DFT results

Nb₉Te₁₇Se (Cm)
functional: r2SCAN meta-GGA
a-axis length: 15.08 Å
unit-cell parameter b: 11.05 Å
cell parameter along the c axis: 9.566 Å

Ba₂CrNbO₆ (Fm3̄m)
functional: HSE06 hybrid DFT
remark: not the ground state
heat of formation: -2.9 eV atom⁻¹

Ag₄Zn₅ (I4/mmm)
functional: r2SCAN meta-GGA
density of states within about 0.2 eV of the Fermi energy: 0.234 states/eV per atom

BaPtGa2 (R-3m)
functional: r2SCAN meta-GGA
a-axis length: 4.300 Å
cell parameter along the c axis: 18.10 Å

BaNiSn₂(112̄0) surface (R3̄m), 6.5 Å film
functional: DFT (PBEsol)
density of states within about 0.2 eV of the Fermi energy: 0.720 states/eV per atom

ordered W₀.₈₇₅Mo₀.₁₂₅N (P2), neutral point defect V_W (site 4 of 4), 32-atom cell
functional: r2SCAN meta-GGA
average outward breathing displacement of the defect's nearest neighbours: 0.064 Å
largest displacement magnitude among host-lattice atoms: 0.120 Å

CaAlAsO (P6₃mc), neutral point defect Alᵢ, 32-atom cell, from the pure elements
functional: r2SCAN meta-GGA
defect formation enthalpy ΔH_f: 5.0 eV

La5PSe4 (I4/mmm)
functional: r2SCAN meta-GGA
a-axis length: 4.309 Å
cell parameter along the c axis: 30.50 Å

YHfIr2 (P4/mmm), (110) surface, 9.1 Å film
functional: r2SCAN meta-GGA
density of states within about 0.2 eV of the Fermi energy: 0.599 states/eV per atom

RuNi₄(0 1 0) surface (Immm), 7.1 Å film
functional: PET-OMat-S (machine-learned potential)
surface formation energy: 2.5 J/m^2

Ag7In3 (C2/m)
functional: BEEF-vdW
remark: doubtful: it includes the strain energy of another functional's geometry
heat of formation: 0.0 eV atom⁻¹

Ti₃NbGe₅Si₃ (P2), point defect Bi_Ge (next to 4 Ge, 1 Nb, 5 Si and 4 Ti), 1 in 15
functional: HSE06 hybrid DFT
ΔE_sub: 1.9 eV

LaIn₃Bi₂(0 0 1) surface (C2/c), 9.2 Å film
functional: r²SCAN+SOC
WF: 3.8 eV

CeAu₄Zn₂ (I4/mmm)
functional: DFT (PBEsol)
atomic volume: 18 Å³ per atom

Ti₃VO₈(0 0 1) surface (Immm), 9.7 Å film
functional: HSE06 hybrid DFT
density of states within about 0.2 eV of the Fermi energy: 0.109 states/eV per atom
spin polarization P close to the Fermi level: 100 %
maximum site-projected spin moment: 1.569 μB

L21 PrAu₂In(1 1 0) surface, 5.0 Å film
functional: LDA+U
remark: doubtful: the cells may be in different spin or electronic states, so their differences needn't come from the stated change
surface formation energy: 0.3 J/m^2